DFT (PBEsol) predicts that orthorhombic CdZn$_2$S$_3$ (Imm2, No. 44) has a computed smallest direct gap of 1.573 eV.
DFT (PBEsol) predicts that Ca6Sn2O (Fm-3m) (remark: doubtful: the gap is so narrow that the bands may be crossed or inverted) has a computed smallest direct gap of 0.252 eV.